BeAu2GeSe4 (Ama2) | DFT-LDA | density of states within about 0.4 eV of the Fermi level: 0.402 states/eV per atom
Ni₆Pt₅PdCo₂Mn₂ (Fmm2) | DFT (PBEsol) | density of states within about 0.4 eV of the Fermi level: 1.142 states/eV per atom | spin polarisation near the Fermi level: -40.47 % | largest spin moment on one atom: 3.510 μB